Computed values

Task: estimate the transition-state theory on optB88-vdW//r²SCAN+rVV10 result for the reaction O-H* + RuCpEt(CO)2 → O-RuEt(CO)2* + CpH (RuCpEt(CO)2 = dicarbonyl(cyclopentadienyl)(ethyl)ruthenium) on hydroxylated m-ZrO<sub>2</sub>(-111) with 4.5 bridging OH/nm² (1.33 nm² cell, gas at 10 Pa) (remark: not checked against measurements).
Answer: Arrhenius activation energy of desorption of the gaseous product (250 °C) 0.81 eV and log10 of the rate constant of desorption of the gaseous product in s⁻¹ (250 °C) 9.8

Q: What does LAK ΔSCF on r²SCAN geometries give for a Zn atom (with a share of the trapped electrons; neighbours O at 1.92, 1.96 and 2.33 Å; nearest metal In at 2.61 Å; 2.41 Å from the defect) at interstitial H (charge -1; as a hydroxyl; nearest metals Zn at 2.4 Å, In at 2.7 Å, In at 2.8 Å, Ga at 2.9 Å and In at 3.1 Å) in amorphous phase of In-Ga-Zn-O with 2:2:1 cation stoichiometry (remark: not checked against measurements; a learned potential made the glass; metals trap two of the electrons, and in HSE06 such forms are almost never as stable as charge +1; without the cell's charged background, about 0.2 eV higher per unit of positive charge)?
A: The core-level Zn 2p binding-energy shift (relative to its element's mean in the defect-free film) is -0.34 eV.

Q: What does ωB97M-V/C-PCM//B3LYP-D4 give for the wet-etch step in which aqueous HF<sub>2</sub>⁻ breaks the Ge-O bond of the SiGe oxide model GeF<sub>3</sub>-OSiH<sub>3</sub> (3 further explicit waters, etchant at 1 mol/L, associative path) (remark: this method missed its lab check)?
A: The Gibbs energy barrier at 25 °C (largest rise from the reactants or any minimum reached first) is 45.4 kJ/mol and the log10 of the Eyring rate per bond in s⁻¹ (25 °C, 1 mol/L of etchant) is 4.8.

Task: estimate the ωB97M-V//ωB97X-D3(BJ) result for gaseous BCl(NEt2)⁻ (anion of: chloro(diethylamido)boron).
Answer: ground-state spin multiplicity 1

Task: estimate the HSE06-D3(BJ)//r²SCAN+rVV10 result for the reaction [C6H5N]H* + MoO2Cl2 → [C6H5N]MoO2Cl* + HCl at a full inhibitor layer of aniline (bound by aniline → C6H6N* + H*; 1.4 per nm²) on amorphous SiO<sub>2</sub> dried to 1.4 free OH per nm², with strained Si atoms exposed (1.45 nm² cell) (remark: not checked against measurements; one patch of a glass that a learned potential made; the slab has a lower form).
Answer: transition-state energy (relative to the separated reactants) 0.44 eV, activation barrier (from the adsorbed state) 1.25 eV, reaction energy (from the separated reactants to the adsorbed products) -0.11 eV and reaction energy (from the separated reactants to the separated products) 0.26 eV

Task: estimate the DFT-LDA result for wurtzite AlN with Hf on 8.33% of the cation sites and C on 8.33% of the anion sites (stress-free, one quasi-random Al44Hf4C4N44 cell) (remark: not checked against measurements).
Answer: lattice constant a 3.158 Å and lattice constant c 4.905 Å

Q: What does DFT-LDA give for wurtzite GaN doped with 25% Lu on the cation sites (stress-free, one quasi-random Ga36Lu12N48 cell) (remark: the same calculation in r2SCAN+rVV10 missed its lab check)?
A: The optical permittivity perpendicular to c is 6.12 and the optical permittivity along c is 6.27.

Q: What does ωB97M-V//ωB97X-D3(BJ) give for F atom loss from gaseous GaF<sub>3</sub>(thf) upon electron attachment to leave GaF<sub>2</sub>(thf)⁻ as weakly associated fragments (thf: tetrahydrofuran) (remark: not checked against measurements)?
A: The thermochemical threshold energy at 0 K is 3.15 eV.

Task: estimate the PBE0-D3(BJ) result for the gas-phase reaction AsEt3 → AsEt2 + Et.
Answer: bond dissociation enthalpy at 298 K 252.0 kJ/mol and reaction entropy at 298 K and 1 bar 196 J/(mol K)

Task: estimate the RPBE ΔSCF on r²SCAN+rVV10 geometries result for a surface Ti atom (bonded to 7 Si, and to F and N of the adsorbate; 0.1 Å above the adsorbate-free surface's top heavy atom) beside reacted NF3 (split into N (on Si and Ti), F (on Si) and 2 × F (on Ti)) on bare (001) surface of C54-TiSi<sub>2</sub> (coverage 0.64 per nm²) (remark: its lab check passed, but had no case like this; the thin slab distorts; the surface is metastable, as it has a lower form; other products may be lower).
Answer: core-level Ti 2p3/2 binding-energy shift (relative to the substrate's own line) 1.15 eV

Task: estimate the r²SCAN+rVV10 result for a 180° ferroelectric domain wall lying in the (10-10) plane of wurtzite GaN (the zigzag inversion boundary IDB*, at -3% biaxial strain across the polar axis) (remark: not checked against measurements).
Answer: wall energy 404.4 mJ/m², barrier for the whole wall to move one step 723.7 mJ/m², field that removes the barrier for the whole wall to move at 0 K 34 MV/cm and change in polarization across the wall 294.6 μC/cm²

Q: What does r²SCAN + Boltzmann transport with a constant mean free path give for MgZn2-type CaLi<sub>2</sub> (r2SCAN structure) (remark: this method missed its lab check; a component's sign depends on the scattering that is assumed; the bands' parts of the mean Hall coefficient nearly cancel, so unequal scattering could change even its sign)?
A: The ordinary weak-field Hall coefficient at 295 K (negative if electron-like) (field along a) is 0.373 ×10⁻¹⁰ m³/C, the ordinary weak-field Hall coefficient at 295 K (negative if electron-like) (field along c) is -1.81 ×10⁻¹⁰ m³/C and the ordinary weak-field Hall coefficient at 295 K (negative if electron-like) (averaged over directions) is -0.356 ×10⁻¹⁰ m³/C.

Q: What does rev-vdW-DF2 give for the band of the Si-Cl stretch of Cl bonded to Si (one mode per cell) at the reacting site before the step SiCl2(g) + Cl* → SiCl3* (at a surface Si atom) on (110)-oriented Si with Cl surface termination (1.3 nm² cell)?
A: The harmonic wavenumber is 535 cm-1.

Task: estimate the harmonic transition-state theory on rev-vdW-DF2 result for the conversion of surface-bound NH<sub>3</sub> to surface-bound NH<sub>2</sub> and one H adatom on Rh(111) with acac preadsorbed at an areal density of 1.3 nm⁻² (1.57 nm² cell, acac: acetylacetonate) (remark: this method missed its lab check on clean surfaces' barriers).
Answer: log10 of the forward rate constant in s⁻¹ (200 °C) 0.4, log10 of the forward rate constant in s⁻¹ (300 °C) 2.7, log10 of the forward rate constant in s⁻¹ (400 °C) 4.2 and log10 of the backward rate constant in s⁻¹ (300 °C, per site at unit coverages) 4.2

Q: What does optB88-vdW//r²SCAN+rVV10 give for the reaction C4H10O3P* + H* → BuPO3H2 at a full inhibitor layer of butylphosphonic acid (bound by BuPO3H2 + OH* → PC4H10O3* + H2O; 5.4 per nm²) on OH-terminated amorphous Al<sub>2</sub>O<sub>3</sub> (7.2 OH nm⁻²) (1.11 nm² cell) (remark: r2SCAN+rVV10 missed its lab check on layers' densities and losses; a higher saddle may lie on the way; one patch of a glass that a learned potential made; the slab has a lower form)?
A: The activation barrier is 1.08 eV.

Task: estimate the HSE result for migration of the hydrogen interstitial in zinc-blende GaSb (path: the lowest for long-range travel, charge +1) (remark: not checked against measurements).
Answer: migration barrier 0.56 eV

Task: estimate the ωB97M-V//r²SCAN+rVV10 result for the reaction [C5H7O2]* + Hf(MeCp)2Me(OMe) → Me* + [C5H7O2]Hf(MeCp)2(OMe)* (Hf(MeCp)2Me(OMe) = methoxo(methyl)bis(methylcyclopentadienyl)hafnium) at a full inhibitor layer of acetylacetone (enol) (bound by Hacac + OH* → C5H7O2* + H2O; 3.3 per nm²) on amorphous HfO2 with 6.7 OH per nm² (1.19 nm² cell) (remark: not checked against measurements; an unconfirmed saddle; one patch of a glass that a learned potential made).
Answer: transition-state energy (relative to the separated reactants) 1.19 eV and activation barrier (from the adsorbed state) 2.05 eV

Task: estimate the transition-state theory on HSE06-D3(BJ)//r²SCAN+rVV10 result for the reaction SiH2Cl2(g) → SiHCl2* + H* (dissociative adsorption) at the two atoms of one dimer (bare Si and bare Si) on clean Si(001)-(2×1) with one subsurface Ge atom just below the reaction site (2.36 nm² cell) (remark: r2SCAN+rVV10 missed its lab check on barriers).
Answer: log10 of the rate constant of crossing the barrier in s⁻¹ (from the adsorbed state, 800 °C) 10.8 and log10 of the rate constant of crossing the barrier in s⁻¹ (from the adsorbed state, 1000 °C) 10.9

Q: What does B2GP-PLYP-D3(BJ)//ωB97X-D3(BJ) give for the gas-phase ion-pair formation e⁻ + HfCl2(OMe)2 → HfCl2(OMe)⁺ + OCH3⁻ + e⁻ (remark: not checked against measurements)?
A: The thermochemical threshold energy at 0 K is 10.93 eV.

Task: estimate the optB88-vdW//rev-vdW-DF2 result for the dissociation of adsorbed CH<sub>3</sub>N(C)CHCN(CH<sub>2</sub>)CH<sub>3</sub> into adsorbed CH<sub>3</sub>N(C)CHCN(CH)CH<sub>3</sub> and H on Co(0001) (remark: the same calculation in rev-vdW-DF2 missed its lab check).
Answer: activation barrier from the adsorbed reactant 0.52 eV

Task: estimate the r²SCAN+rVV10 result for SiMe3(OMe) adsorbed on hydroxylated anatase TiO2(001), with 4.7 terminal OH per nm² (coverage 0.78 per nm², intact) (remark: not checked against measurements; the real surface's reconstruction is left out).
Answer: adsorption energy (negative if bound) -0.86 eV

Task: estimate the LAK on r²SCAN geometries result for Bi-substituted Si<sub>3</sub>Ge (P-4m2, 2.08% of Ge atoms replaced, dopant density 2.5×10²⁰ cm⁻³) (ordered alloy, periodic array of neutral dopants, at the undoped r2SCAN lattice, no spin-orbit coupling) (remark: not checked against measurements).
Answer: dopant scattering potential for electrons (rms matrix element times cell volume, between states 0.38 Å⁻¹ apart and 0.18 eV from the band edge) 110 eV Å³

Task: estimate the r²SCAN+rVV10 result for a short-circuited W(110)/wurtzite AlN(0001)/W(110) capacitor (8 cation planes thick, bcc W strained to fit the film, abrupt single-domain model, polarized from bottom to top, with one N moved from the film's outermost layer into the electrode at the bottom interface, one per 42 Å², neutral cell, planes counted from the interface that the polarization points away from) (remark: not checked against measurements).
Answer: mean cation Bader charge in cation plane 1 2.10 e, mean cation Bader charge in cation plane 2 2.40 e, mean cation Bader charge in cation plane 3 2.40 e, mean cation Bader charge in cation plane 4 2.40 e, mean cation Bader charge in cation plane 5 2.40 e and mean cation Bader charge in cation plane 6 2.40 e

Task: estimate the rev-vdW-DF2 result for F incorporated at one Si lattice site in the surface plane of CoSi(100) with mixed Co–Si termination (F relaxes off the site) (remark: this method missed its lab check on pure metals; the clean slab may be magnetic).
Answer: substitution energy (F taken from gaseous HF minus ½ H2, Si returned to solid Si) 1.53 eV